{"compound": "orthorhombic NiCu3", "space_group": "Pmmn", "method": "DFT-r2SCAN", "ΔH_f [eV/atom]": 0.04}
{"compound": "tetragonal LiCuAu2", "space_group": "P4/mmm", "method": "DFT-r2SCAN", "bare Drude plasma energy [eV]": 7.48, "lowest of the three principal unscreened plasma energies [eV]": 6.36, "negative of the ratio of the real to the imaginary part of the permittivity at 633 nm": 2.1, "solar absorptance of an opaque sample [%]": 20, "visible transmittance T_vis at a film thickness of 10 nm [%]": 44, "spectral extent of optical hyperbolicity [eV]": 0.00}